Calculated properties

Task: estimate the PBEsol result for tetragonal Be1 Te2 Zn1 in I-42d.
Answer: hole mass (harmonic mean over directions) 0.255 m_e, shear modulus (Hill average) 31.45 GPa, Young's modulus (Hill average) 79.28 GPa, elastic constant C11 84.91 GPa and elastic constant C12 41.04 GPa

Task: estimate the LDA result for triclinic Hg2 S3 Zn1 in P1 (remark: doubtful).
Answer: hole mass (harmonic mean over directions) 0.618 m_e

Q: What does r2SCAN give for monoclinic As1 Ba4 Bi2 H4 Mg4 Sb1 in Pm?
A: The hole mass (harmonic mean over directions) is 0.438 m_e, the shear modulus (Hill average) is 22.97 GPa, the Young's modulus (Hill average) is 56.00 GPa, the energy of mixing from Ba2Mg2BiSbH2 and Ba2Mg2BiAsH2 in the P21/m structure is 2.439 meV/atom, the Poisson's ratio (Hill average) is 0.219 and the longitudinal speed of sound in a polycrystal is 3.528 km/s.

Task: estimate the vdW-DF3-opt1 result for a sheet of Mo3S3SeTe2 in Cm (2 layers).
Answer: hole mass (harmonic mean over directions) 2.649 m_e

Q: What does GLLB-SC give for Ba2SrSTeSe in Pm?
A: The hole mass (harmonic mean over directions) is 0.591 m_e.

Q: What does r2SCAN give for Sr4Zn4Bi3AsF4 in I4mm (remark: doubtful: the gap is so narrow that the bands may be inverted)?
A: The hole mass (harmonic mean over directions) is 0.257 m_e.

Q: What does r2SCAN give for trigonal F6 Ni1 Sn2 in P-3?
A: The hole mass (harmonic mean over directions) is 2.998 m_e and the largest spin moment on one atom is 1.752 μB.

Task: estimate the rMS-RPBEl result for TlInCdGeSe4 in I222.
Answer: hole mass (harmonic mean over directions) 0.676 m_e

Task: estimate the PBEsol result for GaB3N4 in P-43m.
Answer: hole mass (harmonic mean over directions) 0.683 m_e, shear modulus (Hill average) 238.1 GPa, Young's modulus (Hill average) 570.7 GPa, highest zone-centre vibration of the computed cell 1015 cm⁻¹, energy of mixing from GaN and BN in the F-43m structure 332.2 meV/atom and Poisson's ratio (Hill average) 0.199

Q: What does MS1 give for As2Se3 in P-3m1?
A: The hole mass (harmonic mean over directions) is 0.455 m_e.

Task: estimate the vdW-DF-cx result for monoclinic Mg6 Se5 Te1 in C2/m (remark: doubtful).
Answer: hole mass (harmonic mean over directions) 0.636 m_e

Q: What does r2SCAN give for tetragonal Br5 Cs2 I1 Ti1 in I4mm?
A: The hole mass (harmonic mean over directions) is 0.948 m_e.

Task: estimate the revTPSS result for a two-dimensional crystal of monoclinic Hg1 Po1 Se2 in C2/m (4 layers).
Answer: hole mass (harmonic mean over directions) 0.518 m_e

Task: estimate the r2SCAN+D3(BJ) result for a sheet of SbSeCl in R-3m (1 layer).
Answer: hole mass (harmonic mean over directions) 0.959 m_e

Task: estimate the HSE06 result for monoclinic ordered Ga0.75Al0.25P0.5Sb0.125As0.375 in Cm.
Answer: hole mass (harmonic mean over directions) 0.233 m_e and energy of mixing from Ga3AlP2Sb2 and Ga3AlP2As2 in the Pm structure 11.67 meV/atom

Task: estimate the vdW-DF-C09 result for MnAlSi in I4mm (remark: doubtful).
Answer: hole mass (harmonic mean over directions) 1.079 m_e

Task: estimate the r2SCAN+D3(BJ) result for orthorhombic S4 Sn1 Te1 in Pmn21.
Answer: hole mass (harmonic mean over directions) 0.700 m_e

Q: What does PBEsol give for TlSe-type KInS2 in I4/mcm?
A: The hole mass (harmonic mean over directions) is 0.977 m_e, the shear modulus (Hill average) is 15.34 GPa, the Young's modulus (Hill average) is 38.55 GPa, the elastic constant C11 is 47.85 GPa and the elastic constant C12 is 10.88 GPa.

Task: estimate the SOGGA result for tetragonal Al2 Ge1 Se1 in I-42d.
Answer: hole mass (harmonic mean over directions) 0.513 m_e

Q: What does mBEEF give for orthorhombic Fr1 I3 Zn1 in Cmc21?
A: The hole mass (harmonic mean over directions) is 0.907 m_e.

Task: estimate the r2SCAN result for CsThS2F in P21/m (remark: doubtful).
Answer: hole mass (harmonic mean over directions) 2.526 m_e

Task: estimate the SG4 result for monoclinic H3 Li1 S2 in C2/m (remark: doubtful).
Answer: hole mass (harmonic mean over directions) 1.368 m_e

Q: What does r2SCAN give for monoclinic Al3 Ga1 N7 Y3 in Cm (remark: doubtful)?
A: The hole mass (harmonic mean over directions) is 3.114 m_e.

Task: estimate the MGGAC result for a sheet of LaH2I in R-3m (1 layer).
Answer: hole mass (harmonic mean over directions) 2.190 m_e